Simulation summary

Crystal, Symmetry, Theory, Enthalpy of formation [eV/atom]
Ti₂CoGa₃, P6₃/mmc, r2SCAN, -0.45
Ca₂MgRh₅Si₂, P4/mbm, r2SCAN, -0.79
CuAuF₆, P2₁/c, r2SCAN, -1.36
FeGaF₅, C2/m, r2SCAN+U, -2.73
Ba₂RhIn₂, C2/m, r2SCAN, -0.51
Y₂Ni₄ZnGa₃, P4̄m2, r2SCAN, -0.54
Ba2N2S, C2/c, r2SCAN+rVV10, -1.40
La₆NiSn₂, Fm3̄m, r2SCAN, -0.51
Ba₂SrWN₄, Pmn2₁, r2SCAN, -1.06
CoRh₃Al₄, P4/mmm, r2SCAN, -1.01
Cs3RbOCl2, Immm, r2SCAN+rVV10, -1.79
Fe2RhGe, F-43m, r2SCAN, -0.22
CsRb₂TlBi₂, Ibam, r2SCAN+rVV10, -0.40
K₆CoSe₄, P6₃mc, r2SCAN+rVV10, -1.16
ScPuI₄, P2/m, r2SCAN+rVV10, -1.32
Cu₃O₂(AsO₄), Cmc2₁, r2SCAN, -0.86